First-principles data

1. adsorbed N2H4 on Ru(10-15) bearing 1.2 preadsorbed 2,4-dimethylpentadienyl (dmpd) groups per nm², 1.69 nm² cell, dmpd: 2,4-dimethylpentadienyl: rev-vdW-DF2 (remark: this method missed its lab check on clean surfaces) adsorbate binding energy (negative = attractive) -1.65 eV
2. m-HfO2, In–Sn complex (In_Hf–Sn_Hf), charge 0, spin 1/2, about C1 symmetry, nucleus: Hf with 7 O at 2.03 to 2.21 Å, 2.14 Å from the atom with the most spin: hybrid DFT (HSE06) (remark: a lower, rearranged state exists; the isotropic part lacks core polarization) isotropic component of the ¹⁷⁷Hf hyperfine tensor -18.7 MHz, axial part (A∥ − A_iso)/2 of the ¹⁷⁷Hf hyperfine tensor -0.78 MHz
3. shorted capacitor of tetragonal (P42/nmc) Hf0.5Zr0.5O2 (100) between O-ended RuO2(100) electrodes, 8 cation planes thick, ordered alloy, clamped to the polar phase's lattice, pseudocubic indices, fourfold axis in the plane along the polar phase's long axis, rutile RuO2 strained to fit the film, abrupt single-domain model: r2SCAN+rVV10 (remark: the same calculation in HSE06 missed its lab check; an electrode reconstructed) two-interface average electron barrier Φe 2.93 eV, p-type SBH (average of both contacts) 1.87 eV
4. HfSiO4 (I4_1/amd), substitutional Gd on the Hf site (Gd_Hf): DD-RSH-CAM (remark: a lower state may be missing; a charge may not be stable; this method missed its lab check; 4f levels left out) (1-/0) charge transition level above the VBM 1.46 eV, (1-/0) charge transition level below the CBM 7.43 eV
5. oxygen-vacancy–nitrogen complex near the interface of amorphous-Al2O3-capped monolayer MoS2, 1.5 angstroms inside the Al2O3 (amorphous) from interface 1: r2SCAN+rVV10 (remark: one site in one model; includes a wider rearrangement of the stack; a lower structure may be missing; not checked against measurements) passivation energy relative to a free N atom (positive for binding), mid-gap Fermi level of monolayer MoS2 2.62 eV, binding energy relative to a free N atom, positive if bound, Fermi level at the conduction-band bottom of 1L MoS2 4.51 eV
6. BN (F-43m), Mg on B's site next to a vacancy of N, in its lowest form at each charge: hybrid DFT (HSE06) (remark: not checked against measurements) Ω_rel at q = 0 5.8 Å³, dE_f/dε for biaxial strain in the (001) plane, tension positive, q = 0 -228 meV/%, dE_f/dε for uniaxial stress ∥ [110] (ε > 0 in tension, q = 0, min. over orientations) -129 meV/%, strain derivative of the defect formation energy for uniaxial stress along [110] (tensile strain positive), charge state 0, maximum over defect orientations -102 meV/%
7. reaction of RuCl4 with N2H4 to form Ru(NH2NH)Cl3 and HCl in the gas phase: transition-state theory with Eckart tunneling on ωB97M-V//ωB97X-D3(BJ) (remark: this method missed its lab check on rates; in ωB97M-V at 300 °C it's limited by collisions, so only an upper bound; a ground state's spin is unsure; needs a change of spin, so may be far slower; overstated, as the saddle lies below the reactants) log10 of the per-collision reaction probability at 100 °C for the triplet pathway in the high-pressure limit 0.0, log10 of the per-collision reaction probability at 200 °C for the triplet pathway in the high-pressure limit 0.0, log10 of the per-collision reaction probability at 300 °C for the triplet pathway in the high-pressure limit -0.1, log10 of the per-collision reaction probability at 400 °C for the triplet pathway in the high-pressure limit -0.3
8. amorphous InGaZn4O7 with an amorphous Al2O3 overlayer, Zn atom (bonded to 3 O at 2.00 to 2.05 Å and 1 Zn at 2.78 Å; 1.7 Å from the defect's centre; 1.4 Å into the amorphous InGaZn4O7 from the interface) at an O vacancy (charge 0; 2.2 Å into the amorphous InGaZn4O7 from the interface) in a stack: r2SCAN ΔSCF on HSE06 geometries (remark: atoms' shifts narrowly missed their lab check; one small model of the interface) Zn 2p core-electron binding energy shift (ΔCEBE), zeroed at the interior average of the amorphous InGaZn4O7 film without the defect 0.42 eV
9. an extra K atom in amorphous Cu50Zr50, relaxed from the largest voids, mean over sites: DFT (r2SCAN) (remark: a learned potential made the glass) Bader charge of K at its equilibrium site 0.50 e, VB(K), relaxed site 15.5 Å³, magnetic moment of K at its equilibrium site 0 μB, minimum interatomic distance to K at its resting site 2.81 Å
10. substrate-free Hf0.5Zr0.5O2 film 8 cation layers thick, cut parallel to the (110) plane of the monoclinic P21/c crystal, Hf/Zr alternating plane by plane, after adsorption of 3 HCl per side per 38 Å² cell: r2SCAN+rVV10 (remark: not checked against measurements; sensitive to the arrangement of H) effective coordination number (ECN) in cation layer 7, counting from the face with higher E_vac 6.7, effective coordination number (ECN) in cation layer 8, counting from the face with higher E_vac 6.5
11. CoSi2(111) without adsorbates, its outer trilayer consisting of one Co plane between two Si planes, surface Si atom (bonded to 3 Co and 3 Si, and to O of the adsorbate; 0.1 Å below the adsorbate-free surface's top heavy atom) beside intact adsorbed tBuOH, adsorbed at an areal density of 0.91/nm²: r2SCAN on r2SCAN+rVV10 geometries Bader atomic charge q(Si) in the electronic ground state 0.89 e, Bader charge on Si in the core-hole state, including the charge of the hole 0.07 e
12. gaseous As4, name: tetraarsenic: G0W0@ωB97X-D3(BJ)//ωB97X-D3(BJ) ionization energy of occupied level 1, counted from the highest, degenerate levels grouped 8.8 eV, ionization energy of occupied level 2, counted from the highest, degenerate levels grouped 9.8 eV, ionization energy of occupied level 3, counted from the highest, degenerate levels grouped 11.1 eV, ionization energy of occupied level 4, counted from the highest, degenerate levels grouped 16.8 eV